V3Se (Pm-3n, #223) (on the lattice of Nb3Se) was studied in WC, where its electronic DOS in a window of about ±0.2 eV centered on the Fermi energy equals 0.946 states/eV per atom.

ordered SnPbSe0.5Te1.5 (R3m, #160) was studied in r²SCAN+rVV10, where its mean atomic volume equals 31.6 A^3/atom.

Within r2SCAN, Ga7P4As3 (R3m, #160) (on the lattice of Al7P4As3) is found to have a minimum optical phonon frequency ω_min at the Γ point (imaginary modes negative) of 41.19 cm^-1, an orientationally averaged electronic relative permittivity εr,∞ of 10.29 and a mean long-wavelength refractive index of 3.208.

TiPtSi (F-43m) (at 4 GPa) was studied in r2SCAN, where its a equals 5.829 Å, its crystal density equals 9.090 g/cm^3, its average nearest-neighbor distance equals 2.524 Å, its minimum first-shell coordination distance d_min of Pt equals 2.524 Å, its distance from platinum to the furthest atom in its first coordination sphere equals 2.524 Å and its volume strain εV equals -2.094 %.